First-principles data

At the r²SCAN ΔSCF on r²SCAN+rVV10 geometries level, a surface Ta atom (bonded to 5 N, and to Se of the adsorbate; 0.6 Å below the adsorbate-free surface's top heavy atom) beside reacted H2Se (split into HSe (on Ta) and H (on N)) on clean cubic TaN(100) in a distorted geometry (coverage 0.65 per nm²) (remark: its lab check passed, but had no case like this; the thin slab distorts; the surface is metastable, as it has a lower form; the slab is probably too thin, so it may be 0.4 eV off; other products may be lower) shows a XPS chemical shift of Ta 4f7/2 from the substrate component of -0.22 eV, an initial-state Ta 4f7/2 chemical shift referenced to the substrate signal of -0.24 eV and a Ta 4f7/2 final-state shift vs. the substrate line of 0.02 eV.